Computed values

F2 adsorbed on a bare TiN(100) slab (coverage 0.86 per nm², reacted: split into 2 × F (on Ti), 1 F-F bond opened) was studied in vdW-DF2, where its shortest adsorbate–surface F–Ti distance equals 1.84 Å.

Within rev-vdW-DF2, SF6 adsorbed on bare C54-TiSi2(001) (coverage 0.64 per nm², reacted: split into SF3 (on Si) and 3 × F (on Ti), 3 S-F bonds opened) (remark: the thin slab distorts; the surface is metastable, as it has a lower form) is found to have a shortest adsorbate–surface F–Ti distance of 1.80 Å.